DFT results

| compound | space group | system | method | remark | result | experimental value |
|---|---|---|---|---|---|---|
| Cd3MoN4 | Pmn21 | - | HSE06 | - | computed minimum direct band gap 2.509 eV | - |
| CoCuPd8 | No. 65 | 6 GPa | HSE06 | - | density of electronic states g(E) within roughly 0.2 eV on either side of the Fermi level 0.501 states/eV per atom; spin polarisation in the vicinity of the Fermi level -61.99 %; maximum local spin moment 2.530 μ_B | - |
| Ta2Nb2AsBi3 | No. 25 | - | HSE06 | - | computed band-gap energy 0.00 eV | - |
| RhNiSi4 | No. 166 | - | r2SCAN | - | ρab (phonon-limited, 300 K) 12.47 μΩ-cm; c-axis ρe-ph at 300 K 16.02 μΩ-cm; electron-phonon coupling constant λ 0.321; conduction-electron mean free path at 300 K 14.16 nm | - |
| Ta2MnRu | Fm-3m | - | r2SCAN | - | density of electronic states g(E) within roughly 0.2 eV on either side of the Fermi level 0.719 states/eV per atom; mean Fermi velocity ⟨vF⟩ 3.346 10⁵ m/s | - |
| Ca6S5Se | No. 12 | under uniaxial strain of -1% in the [100] direction | r2SCAN | - | lowest q = 0 optical phonon frequency ν_opt (minus sign if imaginary) 129.4 cm^-1; direction-averaged optical dielectric constant 4.684; n_avg (long-wavelength limit, mean over directions) 2.164 | - |
| Cd3Hg2S4Te | No. 44 | biaxially strained by -3% in the (100) plane | PBEsol | doubtful: it relaxed to a cell whose proportions differ from the given one's by over 8% | E(ε) − E(0) 11.87 meV/atom; mean in-plane stress (negative in compression) -2.369 GPa | - |
| thallium hexafluorophosphate (TlPF6) | No. 166 | +1.6% biaxial strain parallel to (0001), zero out-of-plane strain | HSE06 | - | computed band-gap energy 7.39 eV | - |
| HfAuGa | No. 216 | biaxially strained by +2% in the (001) plane | HSE06 | - | computed band-gap energy 0.66 eV | - |
| Ba2Zn4Al2SiGe | Amm2 | - | r2SCAN | - | average distance from Si to its 5 nearest neighbors 2.586 Å | - |
| YInAl2N4 | I-4 | - | DD-r2SCANH | - | computed band-gap energy 3.35 eV | - |
| CsKTa2O6 | No. 225 | - | revTPSS | doubtful | harmonic mean of the directional hole effective masses 1.398 mₑ | - |
| Y2AlSi2 | Immm | +1% biaxial strain in the (001) plane | LDA | - | density of electronic states g(E) within roughly 0.2 eV on either side of the Fermi level 0.507 states/eV per atom; E(ε) − E(0) 2.218 meV/atom; mean in-plane stress (negative in compression) 1.827 GPa | - |
| Co2N | Pnnm | +1.8% shear strain between [010] and [100] | HSE06 | - | density of electronic states g(E) within roughly 0.2 eV on either side of the Fermi level 0.414 states/eV per atom; E(ε) − E(0) 1.428 meV/atom; shear stress τ 2.937 GPa | - |
| Sc4RuAg3 | No. 123 | - | MS0 | - | V/N 19.0 Å³ per atom | - |
| Cs4Na4PoTe3 | No. 107 | - | B1WC | - | computed band-gap energy 2.66 eV | - |
| Sr2ZnCdC4N8 | No. 38 | - | WC | - | computed band-gap energy 2.64 eV | - |
| NiSn | No. 63 | - | RPA@r2SCAN | doubtful: it includes the strain energy of another functional's geometry | formation energy from the elements -0.20 eV/atom | NiSn (phase not stated): formation enthalpy -62.7 kJ/mol, or -0.325 eV/atom (298 K) |
| RhCu2In | P4/mmm | - | SCAN | - | formation energy from the elements -0.17 eV/atom | - |
| Al4Se3SH4 | No. 1 | - | r2SCAN | doubtful: it includes the strain energy of another functional's geometry | formation energy from the elements -0.59 eV/atom | - |
| Ag2HgGeTe4 | No. 82 | - | r2SCAN | - | lowest q = 0 optical phonon frequency ν_opt (minus sign if imaginary) 20.18 cm^-1 | - |
| Mg2BeS3 | No. 9 | - | r2SCAN+D3(BJ)-ATM | - | V/N 19.4 Å³ per atom | - |
| Eu2PdCuP2 | No. 187 | - | PBEsol | - | net magnetic moment μ 2.25 Bohr magnetons per atom | - |
| lead sesquioxide (Pb2O3) | No. 14 | under uniaxial strain of +1% in the [100] direction | r2SCAN+rVV10 | - | E(ε) − E(0) 0.566 meV/atom; stress along the uniaxial loading direction (positive for tension) 1.176 GPa | - |
| MgPdZn2 | No. 123 | - | r2SCAN | without LO-TO splitting | highest phonon wavenumber at q = 0 (without LO–TO splitting) 293 cm^-1 | - |
| RbKPdH2 | No. 107 | - | MGGAC | - | electron effective mass 0.37 mₑ | - |
| Nb2MoPt | No. 123 | lattice parameters set to Nb2MoCu values | HSE06 | - | density of electronic states g(E) within roughly 0.2 eV on either side of the Fermi level 0.739 states/eV per atom; mean Fermi velocity ⟨vF⟩ 4.650 10⁵ m/s | - |
| NaAlAsH | No. 186 | - | PBEsol | - | B0 37 GPa | - |
| AgIn3As2S2 | No. 115 | 1.5 GPa | optPBE-vdW | - | lowest q = 0 optical phonon frequency ν_opt (minus sign if imaginary) 28.75 cm^-1 | - |
| Ag2HgGeSe4 | No. 121 | lattice parameters set to K2HgGeSe4 values | HSE06 | - | computed band-gap energy 0.55 eV | - |
| MgHfAsP | No. 10 | - | r2SCAN | - | density of electronic states g(E) within roughly 0.4 eV on either side of the Fermi level 0.138 states/eV per atom; Γ-point frequency of the computational cell's topmost phonon branch 308.1 cm^-1; formation energy referenced to the R-3m phases of MgHfAs2 and MgHfP2 9.669 meV/atom | - |
| BiSbO3 | No. 33 | under uniaxial strain of -3% in the [100] direction | LDA | - | computed minimum direct band gap 2.385 eV | - |